PBE0-D3(BJ)//ωB97X-D3(BJ) predicts that gaseous CoCp(py)⁻ (doublet, anion of: (cyclopentadienyl)(pyridine)cobalt) has a ΔE$_{elec}$ (quartet − doublet) of 0.20 eV.

PBEsol ΔSCF on HSE06 geometries predicts that an O atom (bonded to 2 Si at 1.60 to 1.66 Å with an angle of 134°; 3.4 Å from the defect's centre; 1.5 Å into the amorphous SiO2 from the interface) at a Ge dangling bond (backed by two Ge and one Si) (charge -1; 0.3 Å into the Si0.25Ge0.75 from the interface) in a stack of SiO$_2$ film on a relaxed Si$_{0.25}$Ge$_{0.75}$(001) substrate (remark: atoms' shifts narrowly missed their lab check; one small model of the interface; the alloy is an ordered stand-in) has an O 1s binding energy shift relative to the average inside the defect-free amorphous SiO$_2$ of -1.43 eV, an initial-state contribution to the O 1s core-level shift relative to the mean line position inside defect-free amorphous SiO$_2$ of -0.69 eV and a final-state relaxation component of the oxygen 1s photoemission shift from the average line inside the amorphous SiO$_2$ before the defect is introduced of -0.74 eV.